Relaxed structures from a DFT study of Ta on Hf's site next to Y on Zr's site in HfZrO4 (Pc); polar orthorhombic phase, Hf and Zr in alternate (001) planes

They can include metastable forms, forms that only their symmetry keeps from distorting, and reference structures, such as a clean host or a free molecule. Many lattices were held, and may come from another functional. Learned potentials proposed many of the starting structures, and made any amorphous part.

A supercell with the defect (23 Hf, 96 O, 1 Ta, 1 Y and 23 Zr atoms, charge +1, net moment 1 μB), relaxed in HSE06:
144
Lattice="-5.2731 -10.1022 5.0861 -5.25 5.0511 -10.1482 5.2808 -5.0511 -10.1641" pbc="T T T"
Zr -0.115 -1.209 -17.784
O -1.388 -4.856 -16.49
O -1.361 0.174 -16.517
O -0.691 -2.193 -15.958
Hf -2.42 -6.204 -15.224
Hf 0.207 -3.876 -15.231
Hf -2.428 -1.18 -15.235
O -3.76 -5.165 -13.999
O -1.156 -4.891 -13.972
O -3.801 -0.172 -13.97
O -1.177 0.165 -13.96
O -4.535 -8.065 -13.573
O -1.938 -7.232 -13.432
O -4.552 -2.861 -13.429
O 0.723 -2.87 -13.433
O -1.908 -2.183 -13.441
Zr -2.766 -8.943 -12.718
Y -5.364 -6.236 -12.708
Zr -0.142 -6.239 -12.685
Zr -2.765 -3.852 -12.67
Zr 2.487 -3.862 -12.696
Zr -0.148 -1.204 -12.661
Zr -2.771 1.197 -12.682
O -3.993 -10.321 -11.419
O -1.405 -9.916 -11.412
O 1.241 -5.239 -11.419
O -1.378 -4.857 -11.41
O 3.88 -4.845 -11.405
O -4.037 -0.155 -11.411
O -1.405 0.187 -11.403
O -3.977 -5.169 -11.347
O -3.492 -7.838 -10.961
O -0.763 -7.264 -10.894
O -3.354 -2.803 -10.882
O 1.911 -2.845 -10.9
O -5.978 -2.181 -10.856
O -0.713 -2.198 -10.868
O -3.363 2.221 -10.883
O -6.144 -7.383 -10.777
Hf -2.418 -11.3 -10.153
Hf 0.18 -8.916 -10.161
Hf -2.459 -6.207 -10.156
Hf 2.823 -6.231 -10.172
Hf -5.026 -9.049 -10.112
Hf -5.064 -3.854 -10.13
Hf 0.194 -3.879 -10.148
Hf -2.444 -1.163 -10.136
Hf -5.082 1.174 -10.146
O 4.142 -4.864 -8.959
O -3.806 -10.296 -8.884
O -1.183 -9.924 -8.901
O -3.825 -5.233 -8.856
O 1.465 -5.227 -8.905
O -6.448 -4.862 -8.858
O -1.19 -4.883 -8.892
O -3.828 -0.179 -8.888
O -6.462 0.189 -8.883
O -1.192 0.184 -8.878
O -4.55 -7.932 -8.37
O 0.712 -7.912 -8.367
O -1.927 -7.246 -8.368
O 3.351 -7.21 -8.365
O -1.899 -12.289 -8.346
O -7.207 -7.191 -8.276
O -4.551 -2.863 -8.331
O 0.696 -2.892 -8.329
O -7.194 -2.165 -8.332
O -1.921 -2.176 -8.336
O -4.55 2.16 -8.34
Zr -0.128 -11.266 -7.643
Zr -2.767 -8.916 -7.587
Zr 2.483 -8.904 -7.62
Zr -5.41 -6.249 -7.589
Zr -0.153 -6.237 -7.607
Zr -2.782 -3.866 -7.593
Zr 2.503 -3.867 -7.648
Zr -8.031 -3.832 -7.571
Zr -5.414 -1.174 -7.605
Zr -0.149 -1.191 -7.604
Zr -2.776 1.171 -7.602
O -1.399 -9.995 -6.356
O -4.047 -10.277 -6.323
O 1.229 -10.299 -6.342
O -9.37 -5.168 -6.283
O -4.046 -5.232 -6.312
O 1.228 -5.205 -6.339
O -6.69 -4.881 -6.313
O -1.41 -4.88 -6.328
O -4.039 -0.19 -6.329
O -1.405 0.173 -6.324
O -0.672 -12.406 -5.762
O -3.344 -7.913 -5.796
O 1.908 -7.886 -5.829
O -5.967 -7.256 -5.772
O -0.731 -7.266 -5.817
O -8.64 -2.881 -5.751
O -3.34 -2.856 -5.779
O 2.043 -2.818 -5.81
O -6.003 -2.21 -5.807
O -0.673 -2.206 -5.782
O -3.336 2.18 -5.788
Ta 0.197 -13.976 -5.089
Hf -5.083 -8.935 -5.052
Hf 0.182 -8.926 -5.068
Hf -7.692 -6.254 -5.054
Hf -2.454 -6.233 -5.06
Hf -5.082 -3.87 -5.063
Hf 0.179 -3.902 -5.057
Hf -2.443 -1.176 -5.062
Hf -2.477 -11.272 -5.05
O -1.268 -9.847 -3.861
O -3.85 -10.305 -3.792
O -9.088 -5.282 -3.826
O -3.827 -5.227 -3.801
O -6.457 -4.874 -3.798
O -1.181 -4.868 -3.817
O -3.816 -0.179 -3.811
O -1.191 0.174 -3.802
O -1.975 -12.326 -3.334
O -4.548 -7.927 -3.263
O -7.184 -7.238 -3.259
O -4.568 -2.869 -3.271
O 0.716 -2.852 -3.302
O -1.928 -2.176 -3.26
O -1.938 -7.202 -3.246
Zr -2.771 -8.919 -2.524
Zr -5.407 -6.24 -2.528
Zr -0.149 -6.24 -2.518
Zr -2.793 -3.866 -2.527
Zr -0.171 -1.193 -2.528
O -1.422 -4.86 -1.257
O -4.053 -10.276 -1.221
O -1.426 -9.911 -1.201
O -4.052 -5.226 -1.25
O -3.361 -7.901 -0.701
O -5.983 -7.246 -0.715
O -3.376 -2.844 -0.728
O -0.735 -2.199 -0.731
Hf -5.095 -8.909 0.026
Hf -2.462 -6.222 0.003
Hf -2.507 -11.175 0.075
O -3.849 -10.251 1.327
O -3.844 -5.223 1.268
O -4.558 -7.906 1.817
